K$_2$Cu$_2$SeS (No. 12) was studied in r2SCAN0 (remark: doubtful: it includes the strain energy of another functional's geometry), where its energy of mixing from KCuSe and KCuS in the P63/mmc structure equals 2.634 meV/atom.